| Formula | Space group | System | Functional | Remark | Result |
|---|---|---|---|---|---|
| aqueous-phase conversion of [Ge(OH)₅]⁻ to [Ge(C₄H₄O₆)(OH)₃(H₂O)]⁻ by C₄H₆O₆ with release of H₂O | - | ligand, in any protonation state: L-tartrate | r2SCAN-D4/SMD//B3LYP-D4 with no outer waters | not checked against measurements, and ωB97M-V/SMD's mean absolute error on binding constants is 8.1 log units | log10(Keq) at T = 25 °C 9.6 |
| added calcium atom in sp²-hybridized amorphous BN | - | net charge +2, Fermi energy at midgap, cell average over ground-state sites | r2SCAN | not checked against measurements; the glass is a bond-switching model; the glass settled further in some cells | incorporation energy with respect to bulk Ca -1.67 eV; solution energy relative to an isolated Ca atom -3.78 eV |
| amorphous InGaZnO4 (cooled at 270 K/ps) | - | Ga atom (neighbours O at 1.85, 1.91, 1.96 and 2.06 Å; H at 1.67 Å; nearest metal Zn at 3.05 Å; 1.67 Å from the defect) at interstitial H (charge -1; as H on metal; nearest metals Ga at 1.7 Å, In at 2.3 Å, Ga at 2.5 Å, Ga at 2.6 Å and Zn at 3.1 Å) | r2SCAN | not checked against measurements; a learned potential made the glass; usually not the lowest form at this charge; without the cell's charged background, about 0.2 eV higher per unit of positive charge; with the core hole its sign may differ | initial-state chemical shift of the Ga 1s binding energy from its mean in the defect-free film -0.39 eV; initial-state ΔBE(Ga 1s) vs. the same atom without the defect -0.42 eV |
| amorphous oxide of In and Zn in the atomic ratio 1:3 | - | O atom (bonded to 1 In and 2 Zn at 1.87 to 2.08 Å), undefected host, quenched structure no. 4 | r2SCAN with semicore states | such values missed their lab check; a learned potential made the glass | ¹⁷O quadrupole coupling constant (C_Q) 3.68 MHz |
| bare Si(100) slab with p(2×2) dimer buckling | - | C atom (bonded to O and 2 C, and to Si of the surface) of intact adsorbed hexafluoroacetylacetone (enol), surface coverage 0.85 nm⁻² | PBEsol ΔSCF on r2SCAN+rVV10 geometries | not checked against measurements | BE(C 1s) minus that of C bonded to O and 2 C in H(hfac) gas with non-H neighbors at 1.31, 1.36 and 1.52 Å -2.82 eV |
| Si₀.₅Ge₀.₅(100) 2×1 with a single Cl bonded to each dimer atom | - | etch step (*Ge)2GeCl2 + Cl2(g) → (*Ge)GeCl3 + *GeCl (Cl2 breaking the Ge-Ge back bond; once the site has reacted with 1 Cl2), at a site where one Ge atom starts bonded to Cl at 2.14, Cl at 2.25, Ge at 2.43, Ge at 2.53 Å, 1.22 nm² cell | r2SCAN+rVV10 | includes the strain of a crowded layer; one random arrangement of the alloy | length of the new Ge-Cl bond in the product (shorter of two) 2.17 Å; length of the new Ge-Cl bond in the product (longer of two) 2.24 Å |
| hydroxylated (101) surface of α-cristobalite SiO₂, 4.9 OH nm⁻², all single silanols | - | reaction OH* + aniline → NHPh* + H2O (surface group's replacement), slab model with a 1.63 nm² lateral cell | transition-state theory on r2SCAN+rVV10 | not checked against measurements | log10 of the number of barrier crossings per second per free site from the gas at 1 Torr, 100 °C -14.6; log10 of the number of barrier crossings per second per free site from the gas at 1 Torr, 200 °C -11.6; log10 of the number of barrier crossings per second per free site from the gas at 1 Torr, 300 °C -9.6; log10 of the number of barrier crossings per second per free site from the gas at 1 Torr, 400 °C -8.2; log10[k(100 °C)/s⁻¹], starting from the adsorbed state -11.7; log10[k(200 °C)/s⁻¹], starting from the adsorbed state -6.6 |
| reaction of adsorbed NH₃ with adsorbed Cl to form adsorbed NH₂ and adsorbed HCl on the Al-terminated (110) facet of Al₃Ti | - | - | RPBE//rev-vdW-DF2 | a lower minimum lies just before the saddle | activation energy relative to the separately adsorbed reactants 1.41 eV |
| amorphous In-Zn oxide (In:Zn = 1:1) | - | O atom (bonded to 2 In and 2 Zn at 1.97 to 2.19 Å), defect-free, quenched sample 1 | LAK on r2SCAN geometries | such values missed their lab check; a learned potential made the glass | ¹⁷O quadrupole coupling constant (C_Q) -1.10 MHz |
| CHNH adsorbed on W(110) | - | - | r2SCAN+rVV10//rev-vdW-DF2 | the same calculation in rev-vdW-DF2 missed its lab check | E_form (ref. CH₄(g), NH₃(g), H₂(g)) -0.45 eV |
| clean RuAl(110) slab | - | reacted ClF3 (split into Cl (on Al and Ru), F (on Al and Ru) and 2 × F (on Al)), surface coverage 1.00 nm⁻² | r2SCAN on r2SCAN+rVV10 geometries | other products may be lower | work function Φ of the adsorbate/substrate system 5.26 eV |
| Ga-site-doped GaN (P63mc, [Cd]/([Cd]+[Ga]) = 6.25%, N_Cd = 2.7×10²¹ cm⁻³) | - | neutral dopants arranged periodically, cell fixed to the undoped r2SCAN cell | r2SCAN | not checked against measurements | mean linear strain ε_lin if the fixed-cell constraint were released 0.733 %; c-axis strain εc for an unconstrained cell 1.132 %; relative linear expansion perpendicular to c expected on cell optimization 0.534 %; dopant-induced linear strain normalized to dopant density 2.67 Å3; calculated bandgap variation arising from impurity-induced lattice strain alone -0.167 eV |
| HZO | #7 | substitutional Pt impurity at the Hf site, polar orthorhombic phase, Hf and Zr in alternate (001) planes, charge -2, atom: Zr with 7 O at 2.04 to 2.33 Å and 1 Pt at 2.86 Å, 2.9 Å from the defect | HSE06 ΔSCF on r2SCAN geometries | such values missed their lab check, which had only other elements | Zr 3d core-level shift relative to the perfect crystal -0.31 eV |
| clean molybdenum (110) surface | - | reaction Ru(chd)(CO)3 → Ru(CO)3* + chd* (Ru(chd)(CO)3 = tricarbonyl(1,3-cyclohexadiene)ruthenium), 1.12 nm² of surface per supercell | r2SCAN+rVV10 | not checked against measurements | E(adsorbed products) − E(separated reactants), with the surface annealed -6.16 eV |
| substitutional O at the N site in an amorphous HfO₂ stack between TiN(111) electrodes with 5.2 extra O/nm² | - | 3.6 Å into the electrode, measured from interface 1, bonded to 6×Ti, 8.6×10¹³/cm² | LAK | one site in one model; not checked against measurements | E_f at the electrode's EF (O₂ and N₂ molecule references) -1.86 eV |
| Si₂N₂O/Si(001) | - | Si dangling bond (backed by three Si, a centre of the Pb family) near the interface, 0.8 Å into the Si from interface 1, total charge 0, reaction: Si-H → bare Si + H in a nearby bond | r2SCAN | one path at one site in one model; more than one step, with one saddle converged; only H's modes are counted; the same calculation in HSE06 missed its lab check | ZPE(TS) − ZPE(initial state), H isotope -0.072 eV; ZPE(TS) − ZPE(initial state), D isotope -0.051 eV; ΔE_ZPE,rev (H) -0.064 eV; ΔE_ZPE,rev (D) -0.045 eV; ZPE correction to ΔE_rxn with ordinary hydrogen (protium) -0.008 eV; ZPE(final state) − ZPE(initial state), D isotope -0.006 eV |
| bare NiAl(110) | - | surface Ni atom (bonded to H, 6 Al and 4 Ni, and to Si of the adsorbate; level with the adsorbate-free surface's top heavy atom; one of 2 alike) beside intact adsorbed SiH3(NMe2), coverage 1.08 per nm² | r2SCAN on r2SCAN+rVV10 geometries | - | ground-state q_Bader(Ni) -1.36 e; Ni Bader charge (core-hole state, incl. hole charge) -0.59 e |
| amorphous Si₅₂N₅₆H₁₆ (a model of Si-rich SiN:H at 13 at.% H concentration) | - | reaction Si-N + HF → Si-F + H-N of one molecule with one Si-N bond, at one 1.75 Å bond picked as typical, with the attacked Si bonded to 1 H and 3 N, and the leaving N to 3 Si at angles of 108° and 125° to the bond, with the molecule beside it, before it reacts | r2SCAN+rVV10 | the glass is a bond-switching model | d(Si–N) between the attacked and leaving atoms 1.75 Å; distance between the attacked Si and the F of the molecule 3.79 Å; distance of the transferred hydrogen atom from the molecule's fluorine atom 0.97 Å; N(leaving)–H(transferred) distance 4.15 Å |
| slab model of the orthorhombic Pca21 ZrO₂ (100) surface (free-standing, 6 cation layers) | - | polar axis along c, 1×2 supercell, clean surfaces, 1 Sr substituting for Zr in the second cation layer, 1 O vacancy, both per 51 Å² supercell | LDA on r2SCAN+rVV10 geometries | not checked against measurements; includes a move of the O vacancy to the surface | dopant solution energy (rocksalt SrO consumed, monoclinic ZrO₂ formed) 0.176 eV per Sr; vacuum-level step change ΔΔE_vac (doped minus undoped, dopant side minus opposite side) -0.20 eV |
| amorphous indium gallium zinc oxide with an atomic ratio of In:Ga:Zn = 2:1:2 | - | O atom (bonded to 2 In, 1 Ga and 1 Zn at 1.88 to 2.37 Å), undefected host, quenched structure no. 4 | LAK on r2SCAN geometries | such values missed their lab check; a learned potential made the glass | ¹⁷O quadrupole coupling constant (C_Q) 2.25 MHz |
| gaseous MoCl2Br3⁺ | - | singlet, cation of: tribromodichloromolybdenum | ωB97M-V//ωB97X-D3(BJ) | a ground state's spin is unsure | ΔE(singlet → triplet) excluding zero-point energy 0.10 eV |
| clean α-Al₂O₃(0001) surface | - | adsorbed product of the step Hf(NEtMe)4 → Hf(NEtMe)3* + NEtMe*, surface coverage 0.73 nm⁻² | r2SCAN on r2SCAN+rVV10 geometries | the product may have lower forms | adsorbate-induced VL shift vs. the surface before adsorption -0.26 eV |
| β-silicon nitride | - | substitutional Bi impurity at the Si site | HSE06 | - | shortest Bi–N bond length, q = -3 2.21 Å; Δr(Bi) from the lattice site, q = -3 2.07 Å |
| dissociation of cyclo[C(CCO)CCHCHCH]* into cyclo[C(C)CCHCHCH]* and CO* on Rh(211) | - | - | RPBE//rev-vdW-DF2 | not checked against measurements | ΔE_rxn (species adsorbed separately) -0.91 eV |
| amorphous indium gallium zinc oxide with an atomic ratio of In:Ga:Zn = 4:1:1 | - | In atom (bonded to 5 O and 1 H; to 6 O without the defect; 2.28 Å from the defect) at an O vacancy holding one H (charge +1; as H on metal; the missing O was bonded to 2 In, 1 Ga and 1 Zn; nearest metals Ga at 2.0 Å, Zn at 2.2 Å, In at 2.4 Å, In at 2.6 Å and In at 2.8 Å) | LAK on r2SCAN geometries | such values missed their lab check, which had only other elements; a learned potential made the glass | QCC C_Q for In-115 268 MHz |
| monoclinic hafnia | #14 | substitutional Si impurity at the Hf site, direction-averaged, q = -2, n_def = 1e20 cm⁻³, carrier-phonon scattering not included | r2SCAN + T-matrix and Boltzmann transport | this method missed its lab check on dopants that give free carriers; the defect's scattering is probably a little low; the host's anharmonic force constants fit less well than usual | lattice thermal conductivity κL at 300 K including only the force-constant perturbation of the defect 10.2 W/mK |
| molybdenum monocarbide | #187 | bound H–vacancy pair, with the vacancy on the Mo site, | PBEsol on rescaled r2SCAN geometries | not checked against measurements | common logarithm of the vacancy content per matrix atom that puts half of the H in H–vacancy complexes at 100 °C -14.3; common logarithm of the vacancy content per matrix atom that puts half of the H in H–vacancy complexes at 400 °C -8.4; common logarithm of the vacancy content per matrix atom that puts half of the H in H–vacancy complexes at 800 °C -5.7 |
| zinc-blende InAs | F-43m | B on As's site, charge -2 | PBEsol (partly with r2SCAN force constants) + T-matrix | not checked against measurements; the defect's scattering is probably a little low; a weak resonance can come from the cell's size; the host's gap nearly or wholly closes in this functional | phonon frequency at the scattering resonance 2.2 THz |
| gallium(III) nitride | #186 | ordered substitutional alloy with Si occupying 1/8 of the N sites, B4 parent lattice, cell formula Ga₈N₇Si, cell symmetry P3m1, total charge 0, tensile axis [0001], uniaxial stress conditions | r2SCAN | - | lateral strain ε_lat normal to the plane containing the load axis and [21̄1̄0] at 10% longitudinal tensile strain -1.4 %; lateral strain ε_lat normal to the plane containing the load axis and [21̄1̄0] at 10.3% longitudinal tensile strain -1.5 %; lateral strain ε_lat normal to the plane containing the load axis and [21̄1̄0] at 12.5% longitudinal tensile strain -1.2 % |
| gaseous LaI2 | - | name: lanthanum diiodide | ωB97M-V//ωB97X-D3(BJ) | - | VIE 5.86 eV |
| gaseous AlMe2I | - | - | PBE0-D3(BJ) | - | dipole moment of the molecule, μ 2.17 D; highest occupied molecular orbital (HOMO) energy -7.33 eV; calculated frontier orbital energy gap 6.35 eV; ZPE correction to the electronic energy 188.4 kJ mol⁻¹; standard entropy S° at 298 K 371 J/(mol K); harmonic frequency of the mode with the highest IR intensity 744 cm⁻¹ |
| Si4O5N2 on Si(001) | - | Si dangling bond (backed by three Si, a model of the Pb1 centre) near the interface, 1.0 Å into the Si from interface 2, total charge +1, reaction: Si-H + H in a bond of the channel → bare Si + H2 | r2SCAN + transition-state theory with a kT/h prefactor | one path at one site in one model; the H2 is bound to the site; the same calculation in HSE06 missed its lab check | log10(k_rev/s⁻¹) with zero-point energy correction at 125 °C 8.5; log10(k_rev/s⁻¹) with zero-point energy correction at 400 °C 10.5 |